Q: What does r2SCAN give for Ta₂TiCr₃P₃ (space group Amm2)?
A: The transverse speed of sound in a polycrystal is 3.922 km/s and the elastic Debye temperature is 552.1 K.

Q: What does r2SCAN give for a slab model of the (11-20) surface of Au₂InSn (approximately 8 Å thick, indexed in the ordered unit cell, with Al on the outermost In sites)?
A: The work function is 4.62 eV.

Q: What does TPSS give for neutral Ir on the Ta site in TaIrO₄ (space group C2/m) (supercell of 48 atoms) (remark: doubtful: the moment doesn't fit the electron count, so bands are partly filled on this k-mesh)?
A: The calculated widest gap near the Fermi level is 0.298 eV and the calculated gap between filled and empty levels is 0.000 eV.

Q: What does HSE06 give for the (100) surface of Ruddlesden-Popper Ba2SnO4 (space group I4/mmm) (8.3 Å film)?
A: The surface energy is 0.85 J/m2.

Task: estimate the HSE06 result for Hf₂TiPd₂Ni₂Sb₄ (space group P1).
Answer: density of states within about 0.4 eV of the Fermi level 0.243 states/eV per atom

Task: estimate the PBEsol result for Hf substituting for Y in Y4SiSb2 (space group I-42d) (1 in 16).
Answer: substitution energy 1.12 eV

Q: What does PBEsol give for a Sb dopant on a Bi site in LaTl₂BiSe₄ (space group P2/m) (1 in every 4 substituted)?
A: The calculated widest gap near the Fermi level is 0.323 eV and the calculated gap between filled and empty levels is 0.323 eV.

Task: estimate the rev-vdW-DF2 result for the neutral Si vacancy (site 3 of 5) in SnSi₇Ge₈ (space group Pmm2) (32 atoms per supercell, pure elements as reference) (remark: doubtful: it includes the strain energy of another functional's geometry).
Answer: formation energy 1.78 eV

Q: What does r2SCAN give for Al substituting for Ga in La3Ni4Ga2 (space group C2/m) (1 in 6)?
A: The density of states within about 0.4 eV of the Fermi level is 0.751 states/eV per atom.

Q: What does r2SCAN+D3(BJ) give for NbW₃S₈ (space group Pm)?
A: The density of states within about 0.4 eV of the Fermi level is 0.262 states/eV per atom.

Task: estimate the SevenNet-l3i5 (machine-learned potential) result for Sc₃RhAl₃Si₂ (space group P-62m).
Answer: bulk modulus 111 GPa

Task: estimate the HSE06 result for neutral interstitial Lu in Lu₂ZnO₄ (space group C2/m) (supercell of 28 atoms).
Answer: calculated widest gap near the Fermi level 1.011 eV, calculated gap between filled and empty levels 1.011 eV, net spin moment of the cell 1 μB and largest spin moment on one atom 0.056 μB

Task: estimate the SG4 result for a sheet of NaTaBr6 (space group C2/m) (1 layer) (remark: doubtful: it includes the strain energy of another functional's geometry).
Answer: formation energy -1.13 eV/atom

Q: What does PBEsol+DMFT give for the neutral Rh vacancy (next to 2 Cr and 10 Rh) in CrRh₇ (space group Fm-3m) (supercell of 32 atoms) (remark: doubtful: differences from other cells or methods may come from unequal k-meshes, smearings or other settings)?
A: The largest lasting moment of a d shell in the paramagnet is 2.417 μB and the largest instantaneous moment of a d shell is 3.064 μB.

Q: What does BEEF-vdW give for a (110)-oriented surface of beta-dinickel diphosphate (14.9 Å thin film) (remark: not the ground state)?
A: The largest spin moment on one atom is 1.656 μB.

Task: estimate the PBEsol result for Mg2Ga9Al (space group P4/mmm).
Answer: density of states within about 0.4 eV of the Fermi level 0.375 states/eV per atom